Calculated properties

SevenNet-l3i5+D3(BJ) (machine-learned potential) gives ScBi4SbTe9 in Cm a lowest zone-center optical phonon frequency (negative if imaginary) of 33.89 1/cm.
r2SCAN-L gives MgSc4Ag in P4/mmm (remark: doubtful: it includes the strain energy of another functional's geometry) a formation enthalpy of -0.06 eV/atom.
HSE06 predicts that the (10-11) IrRh4 surface in R-3m (9.3 Å slab) has a DOS within ~0.2 eV of E_F of 0.911 states/eV per atom.
r2SCAN+SOC gives Pd on the Cu site in Ba2CuO3 in Immm (site fraction 1/5) a DOS within ~0.4 eV of E_F of 0.102 states/eV per atom.
r2SCAN+rVV10 predicts that Ca2Pd2Si in Fdd2 has a DOS within ~0.4 eV of E_F of 0.374 states/eV per atom.
PBEsol gives the (100) PdAgF4 surface in C2/m (3.6 Å slab) a mean distance to the closest neighbouring atom of 2.042 Å, a film thickness t from the outermost nuclear positions of 2.380 Å and a shortest interatomic distance of 1.985 Å.
r2SCAN predicts that the (110) surface of Ni4Zn in I4/m (3.9 Å film) has a work function Φ of 4.29 eV.
HISS predicts that the (100) Si2GeSn surface in Fmm2 (film thickness: 12.1 Å, termination: H) has a calculated E_gap of 1.30 eV.